PET-OMAD-S (machine-learned potential) predicts that Sb substituting for Ge (site 1 of 5) in Ge5Si7 (Pm) (1 in 10) has a substitutional energy of 0.84 eV.
GGA-PBEsol predicts that the Hf-Au-Cu-Zn compound HfAuCuZn (F-43m) has an E<sub>f</sub> of -0.34 eV atom⁻¹.